Computed values

The band of the symmetric Si-O stretch of OH bonded to Si (one mode per cell) at the reacting site before the step O-H* + (O)2Hf(NEtMe)2* → (O)3Hf(NEtMe)* + HNEtMe (earlier: Hf(NEtMe)4 binds at O-H and loses NEtMe as HNEtMe, then the grafted group loses NEtMe as HNEtMe to another O-H) on amorphous SiO2 with 4.1 OH per nm² (1.5 nm² cell) was studied in r2SCAN+rVV10 (remark: one small patch, and a learned potential made the glass), where its average length of the bonds undergoing the stretching vibration equals 1.621 angstrom, its Cartesian IFC between the bonded atoms in the bond direction equals 27.2 eV/Å² and its contribution of the assigned motion to the band equals 65 %.